Computed values

Pd4InBi [C2/m]
functional: DFT-r2SCAN
mean interband ε2 from 800 to 2500 nm: 38

MgAs2 [I4122]
functional: DFT-r2SCAN
bulk modulus: 42 GPa

tetragonal Hf$_{6}$ZnAl [P4/mmm]
functional: DFT-r2SCAN
colour CIELAB (L*): 82
colour CIELAB (a*): -1
colour CIELAB (b*): 3
colour CIELAB (C*): 3

rhombohedral ordered Hg$_{0.2}$Cd$_{0.8}$Te [R3m]
functional: r2SCAN+rVV10
gap slope with pressure: 61.3 meV/GPa
calculated gap slope with log volume: -2.63 eV
calculated least direct gap slope with log volume: -2.63 eV
hydrostatic bulk modulus: 42.9 GPa

triclinic BaAu$_{2}$Te$_{2}$S$_{6}$ [P$\bar{1}$]
functional: r2SCAN+rVV10
energy above hull: 141 meV/atom
cohesive energy: 3.42 eV/atom
density: 4.84 g/cm³
formation energy with spin-orbit coupling: -0.382 eV/atom

inverse perovskite lithium barium hydride
functional: r2SCAN + spin-orbit coupling
r2SCAN gap with the coupling: 2.89 eV

weberite-type Na$_{2}$NiGaF$_{7}$
functional: r2SCAN+U
field gradient Vzz (Ni): -2.63 ×10²¹ V/m²
field gradient's asymmetry (Ni): 0.03
quadrupole coupling size (Ni): 10.3 MHz
highest NQR line (Ni): 5.15 MHz
field gradient Vzz (Ga): 2.41 ×10²¹ V/m²
field gradient's asymmetry (Ga): 0.20

tetragonal LaAu$_{2}$AlGe [P4/nmm]
functional: DFT-r2SCAN
elastic constant (C11): 174 GPa
elastic constant (C12): 52.3 GPa
elastic constant (C13): 84.7 GPa
elastic constant (C33): 148 GPa
elastic constant (C44): 53.8 GPa
elastic constant (C66): 38.0 GPa

AlAsS4 [P222]
functional: r2SCAN+rVV10
distance to the next valence band: 0.37 eV

monoclinic CuSnF$_{6}$ [C2/c]
functional: r2SCAN shifted to the HSE06 gap
onset of direct absorption at 1 per μm: 4.58 eV
calculated onset above band gap: 0.17 eV
onset of direct absorption at 10 per μm: 4.66 eV
direct absorption at 589 nm: 0.00 per μm
efficiency of an ideal solar cell 0.5 μm thick by direct absorption: 0.0 %

tetragonal Ni$_{5}$GaSb [P4/mmm]
functional: DFT-r2SCAN
remark: metallic, and in good metals electrons carry most of the heat
bulk over shear modulus: 2.60
longitudinal sound speed: 5.37 km/s
transverse sound speed: 2.70 km/s
mean sound speed: 3.03 km/s
Debye temperature: 385 K
minimum lattice thermal conductivity: 1.1 W/(m K)

tetragonal La$_{2}$NiIr$_{3}$P$_{4}$ [P$\bar{4}$m2]
functional: DFT-r2SCAN
calculated band gap: 0.00 eV